According to GGA-PBEsol, As substituting for P in Nb2CP [P63/mmc] (12.5% As) has a N(E) within ~0.4 eV of EF of 0.340 states/eV per atom.

At the r²SCAN level, a selenium substitutional on titanium in barium titanate [Amm2, #38] (sublattice concentration 1/6) shows a substitution energy of 8.14 eV.

According to HISS, a tantalum substitutional on yttrium in Pt2ScY [P2_1/m, #11] (sublattice concentration 1/8) has a N(E) within ~0.4 eV of EF of 0.367 states/eV per atom.

According to vdW-DF3-opt2, Cd2MgO3 [Cmc2_1, #36] has a computed direct gap Eg,dir of 0.785 eV.